Computed values

When the P vacancy at the In-core 30° Shockley partial in InP (F$\bar{4}$3m) (Burgers vector 1/6⟨112⟩, line along ⟨110⟩, glide plane (111), core structure: glide set, with its core atoms paired along the line, one defect per 16.7 Å of line) is calculated with HSE06 on r2SCAN geometries (remark: not checked against measurements; includes the potential of a charged line, which depends on the cell), the ε(+1/-1) − E$_{VBM}$,bulk at the core is 1.06 eV. When B_i at the C-terminated core of the 90° Shockley partial of a basal-plane dislocation in SiC (P6$_3$mc) (4H polytype, Burgers vector 1/3⟨1-100⟩, line along ⟨11-20⟩, glide plane (0001), core structure: glide set, with the single-period reconstruction, one defect per 12.3 Å of line) is calculated with r²SCAN (remark: not checked against measurements), the ε(+1/-1) − E$_{VBM}$,bulk at the core is 1.08 eV, the charge transition level ε(+3/+2) in the bulk, relative to the VBM is 0.56 eV, the charge transition level ε(+2/+1) in the bulk, relative to the VBM is 1.12 eV and the charge transition level ε(+1/-1) in the bulk, relative to the VBM is 2.16 eV. We ran r²SCAN on substitutional C on the N site at a perfect basal ⟨a⟩ screw dislocation in AlN (P6$_3$mc) (Burgers vector 1/3⟨11-20⟩, line along ⟨11-20⟩, core structure: shuffle set, in the middle of a six-membered ring, one defect per 12.4 Å of line) (remark: not checked against measurements) and found that its ε(+3/+2) − E$_{VBM}$,bulk at the core is 0.57 eV, its ε(+2/0) − E$_{VBM}$,bulk at the core is 0.95 eV, its ε(0/-1) − E$_{VBM}$,bulk at the core is 1.86 eV, its charge transition level ε(+1/0) in the bulk, relative to the VBM is 0.25 eV and its charge transition level ε(0/-1) in the bulk, relative to the VBM is 1.21 eV. When Ni_i at the P core of the perfect 60° dislocation in GaP (F$\bar{4}$3m) (Burgers vector 1/2⟨110⟩, line along ⟨110⟩, glide plane (111), core structure: glide set, with a 5/7 ring and a single period, one defect per 15.4 Å of line) is calculated with r²SCAN (remark: not checked against measurements), the ε(+2/0) − E$_{VBM}$,bulk at the core is 0.54 eV and the charge transition level ε(+1/0) in the bulk, relative to the VBM is 0.22 eV. We ran HSE06 on r2SCAN geometries on Si on Al's site at the As core of the 30° Shockley partial in AlAs (F-43m) (Burgers vector 1/6⟨112⟩, line along ⟨110⟩, glide plane (111), core structure: glide set, with its core atoms paired along the line, one defect per 16.1 Å of line) (remark: not checked against measurements; includes the potential of a charged line, which depends on the cell) and found that its ε(+1/-1) − E$_{VBM}$,bulk at the core is 1.04 eV.